First-principles data

We ran MS-B86bl on Sb substituting for Se (next to 4 Zn) in HgZn3Se2Te2 (P3m1) (1 in 8) (remark: doubtful: it includes the strain energy of another functional's geometry) and found that its substitution energy is 1.67 eV.
We ran PBEsol on the (0001) surface of TiCo3 (P63/mmc) (6.2 Å film) and found that its surface energy is 2.62 J/m2.